According to PBEsol+DMFT, a neutral Mn vacancy in LaMnGe (P4/nmm) (24-atom cell) has a largest paramagnetic-state d-shell local moment at long times of 2.735 μB and a highest instantaneous on-site magnetic moment of the d electrons of 3.117 μB.